{"compound": "ordered Cd0.5Hg0.5S0.5Se0.5", "space_group": "R3m", "method": "DFT (LDA)", "lowest zone-center optical phonon frequency (negative if imaginary) [cm^-1]": 28.48}
{"compound": "hexagonal close-packed Mg", "system": "-2% (0001) biaxial strain", "method": "PET-OMAD-S (machine-learned potential)", "remark": "without LO-TO splitting", "maximum zone-center phonon frequency (no LO-TO splitting) [cm^-1]": 262, "experiment": "unstrained Mg (hcp, P63/mmc): highest zone-centre phonon 7.23 THz (290 K, Γ3+ mode, from force-constant fit to measured phonon data)"}
{"compound": "rutile TiO2", "space_group": "P42/mnm", "method": "GFN1-xTB (tight binding)", "directionally averaged hole effective mass (harmonic mean) [m0]": 0.853, "experiment": "TiO2 (anatase, I41/amd): hole mass 0.8 m_e (298 K)"}
{"compound": "SnCoNb half-Heusler", "system": "+0.75% (001) biaxial strain", "method": "GW (G0W0@PBE)", "calculated bandgap [eV]": 0.89}
{"compound": "Na3PS2Se2", "space_group": "Cc", "system": "Cc ordering", "method": "HSEsol", "remark": "doubtful: it includes the strain energy of another functional's geometry", "E − E(Fmm2 ordering) [meV/atom]": 3.275}
{"compound": "MgFeO3", "space_group": "R-3", "system": "+3% biaxial strain in the (0001) plane", "method": "DFT (PBE)", "ε_zz (z normal to the (0001) plane) [%]": -2.266}
{"compound": "ordered Ge0.625Si0.375", "space_group": "Cm", "system": "-4.5% (001) biaxial strain", "method": "DFT (PBE)", "E_strain [meV/atom]": 48.97, "mean in-plane stress σ_∥ (positive = tensile) [GPa]": -7.874}
{"compound": "bismuth telluride (Bi2Te3)", "system": "atomically thin sheet", "method": "PBE+D3", "calculated minimum direct band gap [eV]": 1.202}
{"compound": "CsGeI2Br", "space_group": "C2", "method": "DFT (PBE)", "atomic volume [Å³/atom]": 40.7}
{"compound": "potassium chromium fluoride (K3CrF7)", "space_group": "P4/mbm", "system": "antiferromagnetic order between adjacent (100) planes", "method": "vdW-DF2", "atomic volume [Å³/atom]": 16.1}
{"compound": "SnZnSSe", "system": "sheet, +2% uniaxial strain in its plane, at right angles to a shortest lattice vector, other dimensions held", "method": "hybrid DFT (HSE06)", "remark": "doubtful", "IP [eV]": 5.33}
{"compound": "ordered W0.75Mo0.25Se2", "space_group": "Pmm2", "system": "-1.5% [010] uniaxial strain", "method": "PBE+D3(BJ)", "lattice constant a [Å]": 3.284, "b [Å]": 12.58, "c-axis lattice parameter [Å]": 5.688, "theoretical density [g/cc]": 9.040, "average nearest-neighbour interatomic distance [Å]": 2.532, "shortest W–neighbor distance in the first coordination shell [Å]": 2.528}